DFT results

Compound, Symmetry, Case, Method, Remark, Result
BaAuZnIn, #160, -, DFT-r2SCAN, -, lattice constant a 4.603 Å; lattice constant c 18.21 Å
HgZn₃Se₄, #31, -, DFT-r2SCAN, -, lattice constant a 8.168 Å; lattice constant b 7.071 Å; lattice constant c 6.719 Å
Sc₂RuBi, #123, "Zr at the Sc position, site fraction 1/16", DFT-r2SCAN, -, density of states within about 0.4 eV of the Fermi level 0.392 states/eV per atom
ScV₂AlO₆, #146, "neutral H at an interstitial site, 40-atom simulation cell", N12, -, density of states within about 0.4 eV of the Fermi level 0.455 states/eV per atom; spin polarisation near the Fermi level 98.80 %; net spin moment of the cell 17 μB; largest spin moment on one atom 1.985 μB
ScMo₃Fe₈, #156, -, DFT-r2SCAN, doubtful, lattice constant a 4.843 Å; lattice constant c 7.885 Å
Fe2CoNi3, Cmmm, "neutral Co vacancy, 36-atom cell", DFT-r2SCAN, -, density of states within about 0.4 eV of the Fermi level 0.573 states/eV per atom; spin polarisation near the Fermi level -54.99 %; net spin moment of the cell 56.86 μB; largest spin moment on one atom 3.143 μB
Mg₅LaAg₄, #123, -, PET-MAD-S 1.6 (machine-learned potential), -, energy of formation -0.20 eV/atom
double perovskite Ba₂LaIrO₆, #148, "N at the O position, site fraction 1/18", DFT-PBEsol, doubtful, substitution energy 3.58 eV